Computed values

hafnon (HfSiO4), complex of a Ti-on-Hf substitution and a La-on-Hf substitution, charge +1, spin 1, about C1 symmetry
functional: HSE
sum of Hf atomic spin populations: -0.04 electrons
sum of La atomic spin populations: 0.01 electrons
sum of O atomic spin populations: 2.06 electrons
sum of Si atomic spin populations: -0.02 electrons
sum of Ti atomic spin populations: -0.01 electrons

monoclinic HfO2, complex of a N interstitial defect and a Nb-on-Hf substitution, charge +1, spin 1/2, about C1 symmetry
functional: HSE
remark: this charge is never the stable one
sum of Hf atomic spin populations: 0.01 electrons
sum of N atomic spin populations: 0.55 electrons
sum of Nb atomic spin populations: -0.03 electrons
sum of O atomic spin populations: 0.46 electrons

ZrHfO4 (space group Pc), Y-on-Zr substitution, polar orthorhombic phase, Hf and Zr in alternate (001) planes, charge 0, spin 1/2, about C1 symmetry
functional: HSE
remark: a lower, rearranged state exists
sum of Hf atomic spin populations: -0.03 electrons
sum of O atomic spin populations: 1.04 electrons
sum of Y atomic spin populations: 0.00 electrons
sum of Zr atomic spin populations: -0.01 electrons

A-La2O3, complex of a N-on-O substitution and a Hf-on-La substitution, charge +1, spin 1/2, on the O site with 6 La at a mean 2.73 Å, about C1 symmetry
functional: HSE
remark: this charge is never the stable one
sum of Hf atomic spin populations: -0.01 electrons
sum of La atomic spin populations: 0.05 electrons
sum of N atomic spin populations: 0.85 electrons
sum of O atomic spin populations: 0.11 electrons